TiSn3O8 (Immm); hybrid DFT (HSE06); theoretical direct band gap: 3.816 eV; hole effective mass (harmonic mean over directions): 1.514 m0
NaUO4 (R-3m); DFT (r2SCAN); formation energy per atom: -2.6 eV per atom